Relaxed structures from a DFT study of interstitial Ni at the perfect screw dislocation in GaP (F-43m)

They can include metastable forms and reference structures, such as a clean host or a free molecule. Learned potentials proposed many of the starting structures, and made any amorphous part.

The defect in the dipole's cell (Ga288NiP288, charge -1, net moment 1 μB), relaxed in r2SCAN:
577
Lattice="20.4179 -18.8984 1.9269 19.8643 18.8984 -1.9277 0 0 15.4207" pbc="T T T"
Ga 28.946 9.828 -0.917
Ga 13.312 6.623 -0.658
P 13.321 8.979 -0.722
P 26.706 9.091 -0.706
Ga 15.544 9.783 -0.56
Ga 24.453 13.035 -0.554
P 17.799 5.881 -0.483
P 24.485 5.938 -0.531
Ga 20.021 6.691 -0.463
P 20.014 9.052 -0.493
Ga 22.238 9.862 -0.53
P 15.551 12.142 -0.512
P 22.23 12.224 -0.465
Ga 17.824 3.523 -0.353
Ga 17.767 12.957 -0.426
P 17.755 15.316 -0.273
Ga 19.958 16.139 -0.256
P 19.873 18.495 0.003
P 36.948 -0.445 0.052
Ga 39.144 0.381 0.053
Ga 5.564 0.465 0.105
Ga 32.513 0.224 0.166
Ga 13.567 -2.847 0.356
P 5.476 2.813 0.371
Ga 28.749 0.614 0.482
Ga 34.57 3.443 0.472
Ga 7.699 3.567 0.599
P 29.253 -6.634 0.711
Ga 11.345 -6.058 0.748
P 11.388 -3.738 0.661
P 32.35 2.595 0.662
P 7.702 5.938 0.691
Ga 30.083 6.671 0.898
P 9.952 9.053 0.911
Ga 9.933 6.687 1.004
P 30.083 9.04 0.964
P 9.087 -6.706 1.088
Ga 31.5 -6.002 1.207
P 27.827 6.003 1.198
Ga 12.215 9.729 1.194
P 12.233 2.679 1.28
Ga 27.851 3.67 1.296
P 14.444 5.845 1.314
Ga 25.59 9.885 1.257
P 25.591 12.252 1.328
Ga 16.668 6.649 1.422
Ga 23.366 6.725 1.402
P 16.667 9.009 1.383
P 23.362 9.088 1.382
Ga 18.889 9.82 1.436
Ga 14.451 12.913 1.425
P 4.559 -3.498 1.539
Ga 6.767 -2.661 1.463
P 10.294 -0.553 1.497
P 25.633 2.804 1.528
Ga 14.453 3.487 1.454
P 21.142 5.915 1.471
P 18.884 12.18 1.496
Ga 21.101 12.995 1.488
Ga 29.888 -2.365 1.643
P 18.944 2.737 1.608
Ga 21.161 3.553 1.594
P 21.074 15.354 1.645
Ga 33.809 -2.83 1.699
P 31.706 -3.76 1.799
Ga 12.432 0.353 1.831
Ga 25.562 0.433 1.811
P 16.808 -0.44 1.926
P 23.381 -0.376 1.878
Ga 2.197 0.426 1.945
Ga 19.012 0.383 1.868
P 6.683 -0.321 2.013
Ga 35.852 0.358 2.032
P 27.9 -3.448 2.127
P 33.665 -0.484 2.051
P 19.222 -16.159 2.228
Ga 21.436 -15.337 2.23
P 21.317 -3.548 2.154
Ga 16.872 -2.797 2.163
Ga 23.532 -2.723 2.163
P 19.14 -6.722 2.328
Ga 21.361 -5.906 2.316
P 14.661 -3.611 2.302
P 35.75 2.709 2.346
Ga 4.363 3.596 2.31
P 21.417 -12.976 2.352
Ga 16.928 -12.264 2.412
Ga 23.64 -12.164 2.413
P 16.927 -9.897 2.45
P 23.639 -9.8 2.426
Ga 19.151 -9.084 2.388
P 25.861 -6.617 2.436
Ga 14.676 -5.97 2.438
P 14.702 -13.077 2.522
Ga 25.864 -8.981 2.541
Ga 28.105 -5.82 2.546
Ga 10.19 -2.802 2.498
P 8.821 2.889 2.612
Ga 12.456 -9.117 2.667
P 12.456 -6.759 2.673
Ga 31.229 3.502 2.707
P 31.224 5.872 2.766
Ga 8.74 0.569 2.894
Ga 28.95 9.85 2.939
Ga 28.856 0.618 3.025
P 11.081 5.872 3.001
P 32.663 -6.839 3.125
Ga 7.963 -5.863 3.075
Ga 11.073 3.502 3.104
P 7.985 -3.484 3.231
P 28.973 2.944 3.222
Ga 13.322 6.615 3.214
Ga 26.705 6.75 3.166
P 13.331 8.965 3.159
P 26.709 9.109 3.159
P 24.481 5.952 3.326
Ga 15.552 9.776 3.305
Ga 22.234 9.858 3.326
Ga 24.451 13.028 3.297
P 15.583 2.697 3.442
Ga 24.501 3.591 3.439
P 17.791 5.871 3.373
Ga 20.014 6.685 3.39
P 20.011 9.047 3.362
P 15.559 12.132 3.361
P 22.228 12.219 3.391
Ga 17.773 12.954 3.442
Ga 3.416 -2.72 3.525
Ni 31.227 -2.488 3.519
P 22.281 2.779 3.538
Ga 17.807 3.511 3.502
P 34.95 -3.636 3.57
Ga 37.117 -2.8 3.637
P 17.786 15.312 3.621
Ga 19.976 16.143 3.623
P 26.781 -0.289 3.745
P 20.122 -0.409 3.814
Ga 15.616 0.352 3.796
Ga 22.308 0.422 3.782
P 13.369 -0.461 3.904
P 3.266 -0.374 3.854
P 37.022 -0.442 3.892
Ga 5.444 0.433 3.926
Ga 39.204 0.391 3.903
P 19.874 18.497 3.891
Ga 32.589 0.352 4.048
P 22.568 -16.117 4.134
P 17.993 -3.587 4.1
P 24.737 -3.48 4.122
Ga 20.202 -2.765 4.055
Ga 26.982 -2.622 4.13
Ga 18.099 -15.375 4.192
Ga 13.513 -2.812 4.208
P 5.487 2.805 4.228
P 18.074 -13.014 4.318
P 24.765 -12.942 4.346
Ga 20.295 -12.202 4.289
P 20.287 -9.84 4.316
Ga 22.513 -9.027 4.338
P 15.806 -6.754 4.349
P 22.506 -6.664 4.263
Ga 18.023 -5.945 4.25
Ga 24.734 -5.842 4.33
P 30.478 -0.6 4.331
Ga 34.614 3.5 4.334
Ga 15.812 -9.113 4.393
Ga 13.592 -12.271 4.491
Ga 26.99 -12.145 4.505
P 13.591 -9.912 4.547
P 26.996 -9.784 4.492
P 11.27 -3.512 4.496
P 32.405 2.695 4.526
Ga 7.689 3.683 4.493
P 29.252 -6.639 4.57
Ga 11.296 -5.908 4.596
P 7.686 6.014 4.558
Ga 29.234 -9.01 4.696
Ga 30.072 6.673 4.753
P 30.079 9.041 4.815
P 9.948 9.063 4.762
P 9.079 -6.677 4.948
Ga 9.938 6.7 4.853
Ga 31.529 -6.012 4.982
Ga 12.198 9.768 5.042
P 27.825 5.971 5.069
Ga 25.579 9.892 5.115
P 31.677 -3.714 5.195
P 12.219 2.631 5.167
Ga 27.825 3.614 5.186
P 14.439 5.823 5.183
P 16.669 8.999 5.247
P 23.356 9.087 5.239
P 25.576 12.25 5.189
Ga 6.785 -2.695 5.293
Ga 14.445 3.458 5.327
P 21.136 5.918 5.326
Ga 16.666 6.638 5.283
Ga 23.358 6.725 5.259
Ga 18.892 9.815 5.296
Ga 14.429 12.914 5.279
Ga 21.108 12.996 5.348
P 4.564 -3.51 5.39
P 25.606 2.814 5.376
Ga 21.155 3.559 5.444
P 18.89 12.176 5.359
Ga 33.819 -2.851 5.504
Ga 8.709 0.53 5.512
P 18.939 2.738 5.458
P 21.094 15.356 5.514
Ga 25.642 0.458 5.629
P 16.797 -0.447 5.72
P 23.435 -0.363 5.721
Ga 18.99 0.383 5.69
P 33.807 -0.489 5.833
P 6.574 -0.367 5.802
Ga 2.206 0.426 5.842
Ga 12.34 0.318 5.902
Ga 35.946 0.363 5.865
P 21.342 -3.539 6.002
Ga 16.858 -2.801 5.998
Ga 23.566 -2.715 5.999
P 19.24 -16.153 6.083
Ga 21.448 -15.336 6.083
P 14.65 -3.618 6.123
P 21.425 -12.975 6.206
Ga 19.162 -9.071 6.245
P 19.148 -6.711 6.186
Ga 21.37 -5.897 6.169
P 28.118 -3.489 6.198
P 35.773 2.708 6.194
Ga 4.361 3.592 6.153
Ga 16.947 -12.238 6.27
Ga 23.646 -12.165 6.268
P 16.938 -9.877 6.309
P 23.639 -9.805 6.281
P 25.864 -6.645 6.295
Ga 14.674 -5.977 6.277
P 14.726 -13.035 6.385
Ga 25.868 -9.006 6.391
Ga 28.101 -5.849 6.433
P 8.817 2.772 6.403
Ga 12.452 -9.118 6.489
P 12.448 -6.757 6.469
Ga 10.188 -2.894 6.566
P 30.449 -0.543 6.644
Ga 31.186 3.493 6.555
P 31.205 5.866 6.621
Ga 28.944 9.837 6.797
Ga 7.943 -5.875 6.943
Ga 30.358 -2.87 6.857
P 10.28 -0.569 6.904
Ga 11.036 3.509 6.934
P 11.065 5.876 6.851
P 32.629 -6.788 6.968
Ga 26.693 6.763 7.006
P 13.316 8.982 7.003
P 26.7 9.112 7.011
P 7.945 -3.511 7.118
P 28.949 2.788 7.056
Ga 13.309 6.625 7.063
P 17.8 5.879 7.233
P 24.476 5.95 7.179
P 20.017 9.05 7.223
Ga 15.543 9.779 7.159
Ga 22.239 9.862 7.185
P 15.543 12.136 7.214
Ga 24.456 13.035 7.162
P 15.611 2.7 7.307
Ga 24.488 3.589 7.3
Ga 20.022 6.69 7.251
P 22.233 12.224 7.252
Ga 17.761 12.951 7.295
P 34.901 -3.632 7.419
Ga 3.434 -2.714 7.385
P 22.268 2.777 7.388
Ga 17.822 3.523 7.36
Ga 37.082 -2.798 7.495
P 17.758 15.309 7.473
Ga 19.958 16.136 7.477
P 26.672 -0.373 7.594
Ga 15.778 0.359 7.649
Ga 22.286 0.419 7.602
P 13.628 -0.489 7.741
P 3.352 -0.364 7.727
P 20.084 -0.406 7.654
Ga 32.49 0.295 7.666
P 19.863 18.49 7.738
P 36.98 -0.446 7.784
Ga 39.166 0.385 7.782
Ga 5.565 0.465 7.822
P 17.971 -3.582 7.944
Ga 20.182 -2.762 7.886
Ga 28.799 0.545 7.905
P 22.565 -16.116 7.997
Ga 18.112 -15.37 8.048
P 24.678 -3.515 7.983
Ga 26.907 -2.707 8.015
Ga 20.299 -12.204 8.143
P 22.493 -6.679 8.118
Ga 18.012 -5.941 8.102
Ga 13.562 -2.846 8.064
P 5.476 2.813 8.085
P 18.08 -13.012 8.172
P 24.764 -12.946 8.206
P 20.286 -9.845 8.171
Ga 15.802 -9.109 8.25
Ga 22.51 -9.037 8.194
P 15.791 -6.746 8.205
Ga 24.718 -5.87 8.18
Ga 34.581 3.461 8.167
Ga 13.576 -12.259 8.347
P 32.361 2.627 8.339
Ga 7.699 3.566 8.313
Ga 26.983 -12.139 8.391
P 13.57 -9.889 8.402
P 26.986 -9.785 8.364
P 29.229 -6.676 8.443
P 11.384 -3.736 8.37
P 7.701 5.937 8.405
Ga 11.345 -6.056 8.459
Ga 29.229 -9.038 8.564
Ga 30.076 6.675 8.61
P 9.94 9.051 8.627
Ga 9.934 6.685 8.718
P 30.08 9.041 8.676
P 9.087 -6.7 8.799
Ga 31.47 -5.97 8.826
P 31.504 -3.617 8.818
P 27.82 6.001 8.903
Ga 12.182 9.795 8.882
P 12.233 2.681 8.992
Ga 27.834 3.666 8.981
P 14.442 5.851 9.032
Ga 25.591 9.888 8.978
P 25.593 12.254 9.045
Ga 16.668 6.65 9.138
Ga 23.365 6.727 9.116
P 16.666 9.009 9.101
P 23.363 9.088 9.097
Ga 14.402 12.931 9.122
Ga 6.771 -2.661 9.179
P 10.295 -0.552 9.209
P 25.616 2.8 9.213
Ga 14.451 3.49 9.17
P 21.142 5.915 9.185
Ga 18.889 9.818 9.151
P 18.881 12.177 9.212
Ga 21.099 12.991 9.203
P 4.564 -3.499 9.258
Ga 33.695 -2.824 9.291
P 18.943 2.736 9.32
Ga 21.158 3.554 9.305
P 21.075 15.349 9.369
Ga 12.433 0.355 9.543
Ga 25.54 0.427 9.469
P 16.804 -0.442 9.638
P 23.359 -0.379 9.561
Ga 19.007 0.382 9.581
P 33.525 -0.482 9.65
P 6.686 -0.321 9.727
Ga 35.759 0.335 9.707
Ga 2.19 0.422 9.67
P 21.286 -3.556 9.841
Ga 23.487 -2.73 9.83
P 19.231 -16.157 9.946
Ga 21.442 -15.337 9.945
Ga 16.864 -2.799 9.865
P 19.134 -6.725 10.036
Ga 21.353 -5.911 10.019
P 14.656 -3.612 10.008
P 35.719 2.688 10.048
Ga 4.36 3.591 10.025
P 21.416 -12.978 10.065
Ga 16.933 -12.258 10.121
Ga 23.637 -12.172 10.125
P 23.631 -9.811 10.139
Ga 19.151 -9.086 10.098
Ga 14.674 -5.971 10.147
P 28.085 -3.495 10.057
P 14.707 -13.065 10.227
P 16.927 -9.894 10.159
P 25.846 -6.646 10.155
Ga 10.194 -2.801 10.211
Ga 25.856 -9.001 10.252
Ga 28.079 -5.851 10.288
P 8.823 2.891 10.325
Ga 12.454 -9.118 10.379
P 12.455 -6.76 10.383
Ga 28.816 0.534 10.42
Ga 31.202 3.471 10.383
P 31.213 5.847 10.469
Ga 8.743 0.571 10.607
Ga 30.371 -2.882 10.653
P 11.081 5.877 10.713
Ga 28.951 9.843 10.655
P 32.594 -6.748 10.81
Ga 7.966 -5.863 10.789
Ga 11.076 3.505 10.817
P 7.99 -3.484 10.945
P 28.954 2.841 10.857
Ga 13.312 6.648 10.916
Ga 26.713 6.732 10.881
P 13.309 9.012 10.852
P 26.712 9.095 10.875
P 24.484 5.946 11.034
Ga 15.538 9.796 11.009
Ga 22.236 9.854 11.04
Ga 24.453 13.027 11.011
Ga 24.501 3.585 11.135
P 17.793 5.869 11.085
Ga 20.016 6.683 11.104
P 20.013 9.044 11.074
P 15.53 12.156 11.059
P 22.231 12.216 11.102
Ga 17.752 12.96 11.144
P 34.8 -3.612 11.229
Ga 3.416 -2.723 11.243
P 15.586 2.695 11.154
P 22.283 2.775 11.246
Ga 17.81 3.509 11.216
Ga 37.012 -2.802 11.327
P 17.725 15.32 11.306
Ga 19.935 16.14 11.322
P 26.755 -0.313 11.366
P 20.127 -0.411 11.523
Ga 15.618 0.349 11.51
Ga 22.319 0.419 11.486
P 30.312 -0.761 11.626
P 13.371 -0.462 11.617
P 3.269 -0.377 11.57
P 36.919 -0.447 11.597
Ga 5.446 0.432 11.64
Ga 39.133 0.377 11.615
P 19.847 18.495 11.587
Ga 20.174 -2.767 11.745
Ga 32.433 0.251 11.709
P 17.974 -3.593 11.802
P 24.594 -3.507 11.796
Ga 26.78 -2.661 11.774
P 22.564 -16.121 11.851
Ga 18.076 -15.393 11.901
Ga 13.517 -2.814 11.921
P 5.488 2.804 11.941
P 18.06 -13.029 12.028
Ga 20.283 -12.215 12.001
P 20.275 -9.853 12.028
P 22.481 -6.681 11.974
Ga 18.015 -5.952 11.958
Ga 24.702 -5.859 12.031
Ga 34.553 3.445 12.035
P 24.76 -12.948 12.059
Ga 15.805 -9.123 12.104
Ga 22.5 -9.041 12.051
P 15.799 -6.762 12.059
Ga 13.58 -12.287 12.199
Ga 26.984 -12.155 12.221
P 26.983 -9.797 12.208
P 11.274 -3.515 12.208
P 32.33 2.613 12.213
Ga 7.69 3.683 12.207
P 13.584 -9.926 12.257
P 29.218 -6.679 12.293
Ga 11.297 -5.911 12.309
P 7.687 6.014 12.272
Ga 29.218 -9.04 12.424
Ga 30.077 6.645 12.464
P 30.079 9.019 12.527
P 9.949 9.063 12.48
Ga 9.941 6.699 12.571
P 9.081 -6.682 12.662
Ga 31.453 -5.997 12.722
P 31.47 -3.679 12.691
P 27.842 5.908 12.768
Ga 12.189 9.804 12.753
Ga 25.583 9.884 12.826
P 12.221 2.631 12.877
Ga 27.846 3.53 12.869
P 14.437 5.832 12.879
P 16.664 9.007 12.945
P 25.578 12.244 12.9
Ga 6.79 -2.696 13.005
Ga 14.445 3.464 13.031
P 21.14 5.912 13.038
Ga 16.663 6.644 12.988
Ga 23.364 6.716 12.971
P 23.359 9.079 12.951
Ga 18.888 9.819 13
Ga 14.416 12.939 12.989
P 4.57 -3.513 13.103
P 25.607 2.811 13.075
P 18.885 12.181 13.056
Ga 21.104 12.996 13.05
Ga 33.643 -2.846 13.168
Ga 8.713 0.53 13.223
P 18.947 2.734 13.171
Ga 21.164 3.553 13.158
P 21.082 15.358 13.203
Ga 25.688 0.467 13.306
P 16.806 -0.45 13.433
P 23.463 -0.362 13.422
Ga 19.002 0.378 13.405
P 6.58 -0.369 13.512
Ga 2.189 0.423 13.545
Ga 29.938 -2.159 13.573
P 33.622 -0.502 13.568
Ga 12.342 0.317 13.613
Ga 35.817 0.331 13.582
P 21.276 -3.55 13.7
Ga 16.863 -2.804 13.713
Ga 23.469 -2.715 13.678
P 19.215 -16.164 13.795
Ga 21.431 -15.345 13.795
P 14.654 -3.622 13.836
P 27.92 -3.39 13.767
P 21.417 -12.982 13.918
P 19.132 -6.725 13.897
Ga 21.35 -5.908 13.877
P 35.724 2.683 13.903
Ga 4.358 3.594 13.862
Ga 16.922 -12.267 13.98
Ga 23.641 -12.165 13.98
P 16.922 -9.899 14.02
P 23.639 -9.8 13.993
Ga 19.146 -9.088 13.956
P 25.866 -6.614 14.003
Ga 14.673 -5.982 13.989
P 14.696 -13.078 14.093
Ga 25.871 -8.988 14.104
Ga 28.104 -5.775 14.114
P 8.819 2.77 14.114
Ga 12.449 -9.129 14.201
P 12.447 -6.766 14.181
Ga 10.192 -2.896 14.277
Ga 31.181 3.441 14.276
P 31.205 5.829 14.336
P 10.282 -0.57 14.614
Ga 11.038 3.507 14.646
P 11.068 5.873 14.563
P 32.605 -6.737 14.693
Ga 7.945 -5.878 14.654
Ga 26.708 6.733 14.704
P 7.948 -3.513 14.83
P 28.953 2.743 14.793
P 15.612 2.7 15.011
Ga 24.506 3.576 15.02
P 34.801 -3.607 15.094
Ga 3.427 -2.713 15.085
P 22.282 2.772 15.104
Ga 37.016 -2.8 15.183
P 26.674 -0.325 15.334
Ga 22.319 0.414 15.318
P 30.417 -0.872 15.4
P 3.349 -0.363 15.424
P 20.108 -0.406 15.369
Ga 15.781 0.358 15.357
P 13.63 -0.49 15.452
P 24.556 -3.52 15.643
Ga 20.187 -2.762 15.617
Ga 26.715 -2.663 15.618
P 22.559 -16.117 15.705
P 17.975 -3.583 15.666
Ga 18.077 -15.391 15.756
P 22.48 -6.686 15.827
Ga 18.01 -5.944 15.817
P 18.062 -13.03 15.882
P 24.765 -12.942 15.915
Ga 20.284 -12.216 15.852
P 20.277 -9.856 15.881
Ga 22.5 -9.043 15.904
P 15.789 -6.752 15.917
Ga 24.699 -5.867 15.883
Ga 15.796 -9.118 15.961
Ga 13.568 -12.279 16.06
Ga 26.985 -12.128 16.101
P 13.567 -9.904 16.113
P 26.993 -9.769 16.074
Ga 29.236 -9.012 16.271
